Compound & Symmetry & Case & Theory & Remark & Total energy minus that of the C2 configuration in which 67% of pairs are unlike [meV atom⁻¹] \\
\hline
ordered Zn$_{0.5}$Hg$_{0.5}$AsP & C2, No. 5 & C2 ordered phase, 50% dissimilar pairs & DFT-HSE06 & doubtful: it includes the strain energy of another functional's geometry & 5.381 \\